compound & case & method & remark & result \\
\hline
amorphous phase of In-Ga-Zn-O with 2:1:1 cation stoichiometry & In atom (with a share of the trapped electrons; neighbours O at 2.17, 2.30, 2.33, 2.36 and 2.43 Å; nearest metal Ga at 2.76 Å; 2.96 Å from the defect) at interstitial H (charge -1; as a hydroxyl; nearest metals Zn at 2.5 Å, Ga at 2.8 Å, In at 2.8 Å, In at 3.0 Å and In at 3.0 Å) & r2SCAN ΔSCF & not checked against measurements; a learned potential made the glass; it may ionize in a larger cell; metals trap two of the electrons, and in HSE06 such forms are almost never as stable as charge +1; without the cell's charged background, about 0.2 eV higher per unit of positive charge & E$_{B}$(In 3d) − ⟨E$_{B}$(In 3d, defect-free film)⟩ -0.25 eV \\
outward H diffusion step at the NiSi(010) surface terminated by Ni and Si & axes b < a < c, 1.7 H atoms/nm², from its most stable site up to 2.15 Å deep to that on the surface & rev-vdW-DF2 & not checked against measurements & overall energy barrier without zero-point correction 0.15 eV; ΔE$_{ZPE}$ (transition state minus initial state) -0.06 eV; attempt frequency ν$_{0}$ (T = 300 °C) 1e+13 s⁻¹ \\
W(CO)6 adsorbed on a free sheet of graphene & coverage 0.77 per nm², intact & r2SCAN+rVV10 & not checked against measurements & adsorption energy, defined as E(adsorbate/surface) − E(surface) − E(free adsorbate) -0.41 eV \\
the 180° domain wall on (010) in polar orthorhombic (Pca21) HfO2 & with the tetragonal pattern reversed and the polar layers in register, which is locally Pbca, at +1% biaxial strain across the polar axis & r2SCAN+rVV10 & not checked against measurements & wall energy -16.8 mJ/m²; barrier to translate the whole wall by one step with each O remaining in its original cation tetrahedron 664.1 mJ/m²; critical field for rigid domain-wall motion at 0 K with oxygen remaining in its cation tetrahedron 46 MV/cm; change in polarization across the wall, with oxygen staying in its cation tetrahedron 101.3 μC/cm²; expansion perpendicular to the domain wall -3 pm \\
interstitial molecular O$_{2}$ in amorphous indium gallium oxide (In:Ga = 1:2) & - & DFT-HSE06 & a learned potential made the glass; not checked against measurements, and a related check on crystals missed & standard deviation over sites beside voids of the effective correlation energy U 0.33 eV \\
bond scission of adsorbed SiCl2CH3 that gives SiClCH3* and Cl* on tungsten (110) & - & harmonic transition-state theory on optB88-vdW//rev-vdW-DF2 & the same calculation in rev-vdW-DF2 missed its lab check on barriers; further bonds break past the saddle & log10 of the forward rate coefficient in s⁻¹ at 200 °C 12.3; log10 of the forward rate coefficient in s⁻¹ at 300 °C 12.4; log10 of the forward rate coefficient in s⁻¹ at 400 °C 12.5; 300 °C reverse rate constant per site at unit coverages, log10(k/s⁻¹) 9.5 \\
a-SiOCN containing 11 at.% H (Si$_{40}$O$_{40}$N$_{18}$C$_{10}$H$_{14}$ cell) & one CO2 molecule, most stable site in a single supercell, center 2.93 Å from the nearest unperturbed host atom, shortest guest–host distance d(O–H) = 2.40 Å & r2SCAN+rVV10 & not checked against measurements; the glass is a bond-switching model; for the intact gas, which may also react with the glass & gas insertion energy E$_{ins}$ (w.r.t. the free gas, negative for binding) -0.54 eV; ZPE correction to E$_{sol}$ 0.02 eV \\
amorphous phase of In-Ga-Zn-O with 3:1:1 cation stoichiometry & O atom (bonded to 3 In and 1 Ga; 2.88 Å from the defect) at interstitial H (charge +1; as a hydroxyl; nearest metals In at 2.4 Å, In at 2.8 Å, Zn at 2.8 Å, In at 2.8 Å and In at 2.9 Å) & DFT-r2SCAN & not checked against measurements; a learned potential made the glass; without the cell's charged background, about 0.2 eV higher per unit of positive charge; with the core hole its sign may differ & initial-state oxygen 1s core-electron binding energy minus its mean value in the film without defects 0.78 eV; defect-induced initial-state shift in the O 1s binding energy of the same atom 0.22 eV \\
single H atom interacting with a free-standing graphene sheet with one C vacancy & - & r2SCAN+rVV10 & not checked against measurements; roughly relaxed, and needn't be a minimum or a saddle & energy relative to the free atom (held at the neck of the widest channel) -3.45 eV \\
a free-standing (001) film of 4 cation layers cut from tetragonal (P42/nmc) ZrO2 & indexed on a 3.6 × 3.6 × 5.2 Å cell, with 2 × (O replaced by 2 F) on each face per 26 Å² cell & r2SCAN+rVV10 & not checked against measurements; the film left that phase as it relaxed, and what it became depends on the search & mean bond length in cation plane 1 from each surface, averaged over both sides 2.097 Å; mean bond length in cation plane 2 from each surface, averaged over both sides 2.139 Å \\
gaseous Pd(acac) & name: (acetylacetonato)palladium & binary-encounter-Bethe (BEB) theory on Hartree-Fock orbitals with an ωB97M-V threshold & not checked against measurements; its ionization threshold is unsure; Hartree-Fock's electronic state may differ from DFT's & total electron-impact ionization cross section at 70 eV 19.4 Å²; total electron-impact ionization cross section at 100 eV 19.4 Å²; total electron-impact ionization cross section at 200 eV 16.1 Å²; total electron-impact ionization cross section at 500 eV 9.81 Å²; total electron-impact ionization cross section at 1000 eV 6.05 Å² \\
clean ruthenium (0001) surface & reaction [C6H4N3]H* + Hf(NMe2)4 → [C6H4N3]Hf(NMe2)3* + HNMe2 (Hf(NMe2)4 = tetrakis(dimethylamido)hafnium) at a full inhibitor layer of benzotriazole (bound by benzotriazole → C6H5N3*; 1.9 per nm²), slab cell with a surface area of 1.57 nm² & rev-vdW-DF2//r2SCAN+rVV10 & not checked against measurements; a higher saddle may lie on the way & TS energy relative to separated reactants -0.53 eV; E$_{a}$ from the adsorbed state 0.45 eV \\